{"formula": "half-Heusler titanium nickel stannide", "sg": "F-43m", "xc": "DFT-PBEsol", "calculated smallest direct gap [eV]": 1.188}
{"formula": "MgGeN2", "sg": "P3m1", "case": "-3% biaxial strain in the (0001) plane", "xc": "DFT-r2SCAN", "conduction-band effective mass [m₀]": 0.19}
{"formula": "zinc blende ZnS", "sg": "F-43m", "measured": "band gap 3.68 eV (cubic, 298 K)", "xc": "DFT-PBEsol", "calculated E_gap [eV]": 2.09}
{"formula": "VTaC2", "sg": "P-6m2", "xc": "MACE-MPA-0 (machine-learned potential)", "B0 [GPa]": 207}